Calculated properties

At the ωB97M-V/C-PCM//B3LYP-D4 level, aqueous-phase Si–Si bond scission by water (aided by NH3) in the SiF3-SiH3 cluster model of Si (3 additional explicit water molecules, 1 M etchant, associative mechanism) (remark: this method missed its lab check; the change with temperature is unreliable) shows a log10 of the per-bond transition state theory rate in s⁻¹ at 80 °C in 1 M etchant of 2.0.

At the HSE06-D3//r2SCAN+rVV10 level, HCHO adsorbed on bare monoclinic ZrO2(-111) (coverage 0.75 per nm², intact) (remark: a bond of the surface opens) shows a binding energy to the surface (negative if bound) of -1.96 eV.

According to HSE06 on r2SCAN geometries, a Ga atom (bonded to 4 O; 3.84 Å from the defect) (the higher in coupling of 2 such) at an O vacancy with one H 2.5 Å away (charge -1; as H on metal; the missing O was bonded to 2 Ga and 2 Zn; the metals nearest to the vacant site are Zn at 1.6 Å, Ga at 2.1 Å, Ga at 2.2 Å, Zn at 2.4 Å and Ga at 3.6 Å) in amorphous Ga-Zn mixed oxide with a molar Ga-to-Zn ratio of 2:1 (remark: such values missed their lab check; a learned potential made the glass; metals trap two of the electrons; the sign means little, as η is near 1) has a ⁷¹Ga quadrupolar coupling constant C_Q of -18.5 MHz.

According to HSE06 hybrid DFT, tetragonal (P42/nmc) Hf0.75Zr0.25O2 with Si on 3.12% of the cation sites (stress-free, one quasi-random Hf23Zr8SiO64 cell) (remark: not checked against measurements; the tetragonal cell is distorted, and is tetragonal only on average) has a shortest pseudocubic lattice parameter of 5.060 angstrom, an intermediate axis length of the pseudocubic unit cell of 5.080 angstrom and a length of the longest pseudocubic cell edge of 5.214 angstrom.

According to HISS, a Si dangling bond back-bonded to three O atoms near the interface of SiO2 on Si0.5Ge0.5(001) strained to Si (3.6 Å into the amorphous SiO2 from interface 2, total charge 0, reaction: Si-H + H2O → Si-OH + H2) (remark: one path at one site in one model; an end point may not be fully relaxed; the products have a lower arrangement; not checked against measurements) has an E_final − [E(isolated neutral passivated site) + E(H2O, gas)] of -0.59 eV.

According to r2SCAN meta-GGA, H_{i} in bixbyite yttrium sesquioxide (M_tot = 0 μ_B at q = +1, M_tot = 1 μ_B at q = 0) (remark: one charge is never the lowest (negative U); the host also self-traps holes; such barriers missed their lab check, and real ones can be far lower) has a classical thermal barrier for hole capture from the 1D configuration-coordinate model, starting charge state 0 of 1.98 eV.

According to r2SCAN+rVV10, the reaction C3H8(g) → CH(CH3)2* + H* (dissociative adsorption; CH(CH3)2 goes to the Al atom and H to the N atom) at two bonded surface atoms (bare Al and bare N) on clean (10-10) surface of AlN (A = 1.23 nm² per surface cell) has a qB(reacting Al, TS) of 2.49 e, a qB(reacting N, TS) of -2.28 e, a qB(reacting C, TS) of -0.48 e and a qB(reacting H, TS) of 0.28 e.

According to TASK on r2SCAN geometries, O-doped BAs (F-43m, 3.12% of As sites substituted, 1.1×10²¹ cm⁻³) (ordered uncharged dopants of point symmetry mm2, r2SCAN-optimized lattice of the undoped material, spin-orbit effects ignored) (remark: not checked against measurements; another form is close in energy, and other methods may prefer it) has a shift on doping of the fourth-lowest level into which the valence band edge splits (majority spin) of 0.159 eV, a spectral weight of the fourth-lowest level into which the valence band edge splits (majority spin) of 23 %, a shift on doping of the fifth-lowest level into which the valence band edge splits (majority spin) of 0.837 eV and a spectral weight of the fifth-lowest level into which the valence band edge splits (majority spin) of 12 %.

At the r2SCAN meta-GGA level, an O atom (bonded to 3 Ga; 3.49 Å from the defect) at an O vacancy (charge 0; the missing O was bonded to 3 Ga; nearest metals Ga at 1.4 Å, Ga at 1.8 Å, Ga at 2.2 Å, Ga at 2.8 Å and Ga at 3.0 Å) in amorphous Ga2O3 (a-Ga2O3) (remark: such values missed their lab check; a learned potential made the glass) shows a ¹⁷O quadrupole coupling C_Q (eQV_zz/h) of 5.39 MHz and a quadrupolar asymmetry parameter ηQ of 0.47.

At the RPBE on rescaled r2SCAN geometries level, a free-standing [2-1-10] nanowire (d = 0.58 nm) of Ta2N (tantalum heminitride) (space group #164) (modeled as a periodic Ta4N2 cell of 6 atoms) (remark: not checked against measurements) shows an energy ΔE above the bulk crystalline phase (T = 0 K) of 1.527 eV per atom and an energy relative to bulk, normalised to the nominal surface area (T = 0 K) of 2.59 J m-2.

At the rev-vdW-DF2 level, AlH(N(CH3)2)2 adsorbed on Al-terminated NiAl(100) (remark: this method missed its lab check on binding energies) shows a harmonic Gibbs free energy of adsorption at 10 Pa and 200 °C of -1.87 eV, a harmonic Gibbs free energy of adsorption at 10 Pa and 300 °C of -1.55 eV and a harmonic Gibbs free energy of adsorption at 10 Pa and 400 °C of -1.23 eV.

According to HSE06-D3(BJ)//r2SCAN+rVV10 with a ωB97M-V cluster correction, the etch step (*Ge)2(*GeI)GeI + H2O(g) → (*Ge)2GeI(OH) + *GeHI (H2O breaking the Ge-Ge dimer bond) on Ge(100) 2×1 with both atoms of every dimer bearing one I (surface area of 1.28 nm² per cell) (remark: not checked against measurements) has an adsorption energy of the reactant in the initial state, negative when bound of -0.20 eV and a product energy with respect to the separated reactants of 1.13 eV.

According to r2SCAN meta-GGA, an O atom (neighbours Ga at 1.77 Å (which has 4 O), Ga at 1.91 Å (4 O), Zn at 2.07 Å (4 O); 2.45 Å from the defect) at interstitial H (charge -1; as H on metal; nearest metals Zn at 1.7 Å, Ga at 1.7 Å, Zn at 2.5 Å, Zn at 2.9 Å and Zn at 3.1 Å) in amorphous phase of In-Ga-Zn-O with 1:3:6 cation stoichiometry (remark: not checked against measurements; a learned potential made the glass; usually not the lowest form at this charge; without the cell's charged background, about 0.2 eV higher per unit of positive charge; with the core hole its sign may differ) has an initial-state contribution to the O 1s binding energy shift from the average over O atoms in the defect-free film of -0.50 eV and a ΔEB(O 1s, initial state) with respect to the same site in the defect-free cell of -1.10 eV.

According to HSE06-D3(BJ)//r2SCAN+rVV10 with a CCSD(T) cluster correction, the etch step (*NH)SiF(CH3)2 + HCl(g) → *NH2 + SiClF(CH3)2(g) (HCl breaking the last Si-N back bond) on α-cristobalite SiO2(101) with 4.9 single silanols per nm² (1.63 nm² cell) (remark: not checked against measurements; a proton is already shared or passed in the adsorbed state) has an energy of adsorption before reaction (negative = favourable) of -0.47 eV.

According to harmonic transition-state theory on optB88-vdW//rev-vdW-DF2, the elementary step AlH(CH3)2* → AlH(CH3)* + CH3* over the Al termination of Al3Ta(110) in the presence of preadsorbed bromine (7.2 atoms/nm²) (in-plane cell area 1.4 nm²) (remark: the same calculation in rev-vdW-DF2 missed its lab check on clean surfaces' barriers; the surface itself rearranges; the layer rearranges into a lower form than its reference; the layer has a lower arrangement that the search missed; counts from the reactant's rearranged layer; the top may be too high, as its layer is in a higher form than the reactant's; may include a further rebuilding of the surface) has a log10 kf(200 °C) in s⁻¹ of 3.7, a log10 kf(300 °C) in s⁻¹ of 5.0 and a log10 kf(400 °C) in s⁻¹ of 6.0.

According to LAK on r2SCAN geometries, a Ga atom (bonded to 4 O at 1.80 to 1.92 Å) (the higher in coupling of 2 such) in amorphous phase of In-Ga-Zn-O with 2:3:1 cation stoichiometry (melt-quench model no. 3, without defects) (remark: such values missed their lab check; a learned potential made the glass) has a ⁷¹Ga quadrupolar coupling constant C_Q of 22.4 MHz.